Simulation summary

crystal; case; theory; remark; result
Si(CH3)3(N(C(CH3)(NCH3))(CH3)) in the adsorbed state on the (0001) face of Co; -; RPBE//rev-vdW-DF2; the same calculation in rev-vdW-DF2 missed its lab check; "ΔE_ads (negative for stable adsorption) 1.11 eV; formation energy referenced to gas-phase CH4, NH3, SiH4 and H2 7.52 eV"
Cu(hfac)2 adsorbed on Al-terminated θ-CuAl2(001); hfac: hexafluoroacetylacetonate; RPBE//rev-vdW-DF2; the same calculation in rev-vdW-DF2 missed its lab check; "ΔE_ads (negative for stable adsorption) -3.28 eV; E_f [Cu(s)/H2O(g)/CH4(g)/HF(g)/H2(g) references] 20.37 eV"
BCl3 adsorbed on fluorinated bixbyite In2O3(111), with 3.4 bridging F per nm²; coverage 0.56 per nm², intact; HSE06-D3//r2SCAN+rVV10; not checked against measurements; binding energy to the surface (negative if bound) -2.34 eV
SiMe3(NHSiMe3) adsorbed on dried amorphous SiO2, with strained, exposed Si and 1.4 free OH per nm²; adsorbed as the whole molecule, 0.69 per square nanometre; HSE06-D3//r2SCAN+rVV10; "the same calculation in r2SCAN+rVV10 missed its lab check; one small patch, and a learned potential made the glass; the surface is metastable, as it has a lower form"; binding energy to the surface (negative if bound) -1.86 eV
MoF6 adsorbed on OH-terminated amorphous InGaZnO4 (6.9 OH nm⁻²); adsorbed as the whole molecule, 0.86 per square nanometre; HSE06-D3//r2SCAN+rVV10; "not checked against measurements; one small patch, and a learned potential made the glass; the surface is metastable, as it has a lower form; at best metastable, as a reacted form is lower in r2SCAN+rVV10; a bond of the surface opens"; binding energy to the surface (negative if bound) -2.18 eV
H2 adsorbed on Al/Ni-terminated NiAl(110) precovered with 7.5 Cl per nm²; 0.94 nm² cell; r2SCAN+rVV10//rev-vdW-DF2; the same calculation in rev-vdW-DF2 missed its lab check on clean surfaces; ΔE_ads (negative for stable adsorption) -0.41 eV
HfCl4 adsorbed on the clean p(2×2) Si0.5Ge0.5(100) surface with buckled dimers; adsorbed as the whole molecule, 0.82 per square nanometre; rev-vdW-DF2//r2SCAN+rVV10; "the same calculation in r2SCAN+rVV10 missed its lab check; one random arrangement of the alloy"; binding energy to the surface (negative if bound) -1.16 eV
NH3 adsorbed on Ru(0001) precovered with 1.3 (EtCp) per nm²; 1.59 nm² cell; RPBE//rev-vdW-DF2; the same calculation in rev-vdW-DF2 missed its lab check on clean surfaces; ΔE_ads (negative for stable adsorption) -0.46 eV
Si-terminated TiSi(210) (lattice constants b < c < a) with adsorbed HCl; -; rev-vdW-DF2; this method missed its lab check; ΔE_ads (negative for stable adsorption) -0.47 eV
acetone adsorbed on TiN(111), with a full layer of O in the places of the next N; adsorbed as the whole molecule, 1.08 per square nanometre; rev-vdW-DF2; "not checked against measurements; an idealized termination; a bond of the surface opens"; binding energy to the surface (negative if bound) -0.66 eV
acetylacetone (enol) adsorbed on amorphous Si2N2O with 1.7 NH2, 3.4 OH and 3.4 NH per nm²; adsorbed as the whole molecule, 0.85 per square nanometre; r2SCAN+rVV10; "not checked against measurements; one small patch, and a learned potential made the glass; the surface is metastable, as it has a lower form"; binding energy to the surface (negative if bound) -0.81 eV
atomic H adsorbed on bare In0.5Ga0.5As(110); coverage 0.69 per nm²; r2SCAN+rVV10; "this method missed its lab check; the alloy is an ordered stand-in"; "binding energy to the surface (negative if bound) -1.87 eV; adsorption energy relative to ½ H2 0.46 eV"
hydrogen atom adsorbed on the clean (10-10) facet of AlN; adsorbate surface density 1.08 × 10¹⁸ m⁻²; r2SCAN+rVV10; not checked against measurements; "binding energy to the surface (negative if bound) -2.60 eV; adsorption energy relative to ½ H2 -0.27 eV"
SiMe2Cl2 adsorbed on bare Si(100), with buckled dimers (p(2×2)); adsorbed as the whole molecule, 0.85 per square nanometre; RPBE-D3//r2SCAN+rVV10; "the same calculation in r2SCAN+rVV10 missed its lab check; at best metastable, as a reacted form is lower in r2SCAN+rVV10"; binding energy to the surface (negative if bound) -0.47 eV
TiCl4/Ge(111):Cl, with each top-layer Ge bonded to a single Cl; adsorbed as the whole molecule, 0.80 per square nanometre; rev-vdW-DF2//r2SCAN+rVV10; not checked against measurements; binding energy to the surface (negative if bound) -0.28 eV
PF3 adsorbed on Ir(111) precovered with 2.9 PF3 per nm²; 1.03 nm² cell; rev-vdW-DF2; this method missed its lab check on clean surfaces; "ΔE_ads (negative for stable adsorption) -2.07 eV; weakening of adsorption relative to the clean surface (positive if weaker) -0.11 eV"
Hf(NEtMe)4 adsorbed on bare β-Mo2N(001); adsorbed as the whole molecule, 0.69 per square nanometre; rev-vdW-DF2; "the same calculation in r2SCAN+rVV10 missed its lab check; the surface is metastable, as it has a lower form"; binding energy to the surface (negative if bound) -3.33 eV
Si(OEt)4 adsorbed on fluorinated monoclinic ZrO2(-111), with 18.0 F per nm²; adsorbed as the whole molecule, 0.75 per square nanometre; rev-vdW-DF2//r2SCAN+rVV10; "not checked against measurements; the surface is metastable, as it has a lower form; a bond of the surface opens"; binding energy to the surface (negative if bound) -1.77 eV
adsorbed cyclic CH(SiI3)CHCHCHCH on the Si-terminated RhSi(011) surface (MnP structure type, lattice parameters b < a < c); -; rev-vdW-DF2; this method missed its lab check; "ΔE_ads (negative for stable adsorption) -1.91 eV; formation energy referenced to gas-phase HI, SiH4, CH4 and H2 1.90 eV"
CO2 adsorbed on amorphous Si3N4 with 4.3 NH2 and 4.3 NH per nm²; adsorbed as the whole molecule, 0.86 per square nanometre; HSE06-D3//r2SCAN+rVV10; "not checked against measurements; one small patch, and a learned potential made the glass; the surface is metastable, as it has a lower form; at best metastable, as a reacted form is lower in r2SCAN+rVV10"; binding energy to the surface (negative if bound) -0.45 eV
Zn(C2H5)(hfac) adsorbed on Rh(111); hfac: hexafluoroacetylacetonate; RPBE//rev-vdW-DF2; the same calculation in rev-vdW-DF2 missed its lab check; "ΔE_ads (negative for stable adsorption) 0.13 eV; E_f [Zn(s)/CH4(g)/H2O(g)/HF(g)/H2(g) references] 12.99 eV"
TaCl5 adsorbed on fluorinated monoclinic HfO2(-111), with 18.3 F per nm²; coverage 0.76 per nm², intact; RPBE-D3//r2SCAN+rVV10; "not checked against measurements; partly dissociated, with a bond stretched by over 18%; the surface is metastable, as it has a lower form; a bond of the surface opens"; binding energy to the surface (negative if bound) -1.05 eV
Ti(CH3)2Cp2 adsorbed on Si-terminated C49-TiSi2(021) (axes a < c < b); -; RPBE//rev-vdW-DF2; the same calculation in rev-vdW-DF2 missed its lab check; "ΔE_ads (negative for stable adsorption) 0.00 eV; formation energy w.r.t. Ti(s) + CH4(g) + H2(g) 13.33 eV"
GaEt3 adsorbed on bare bixbyite Y2O3(111); adsorbed as the whole molecule, 0.52 per square nanometre; rev-vdW-DF2//r2SCAN+rVV10; not checked against measurements; binding energy to the surface (negative if bound) -2.07 eV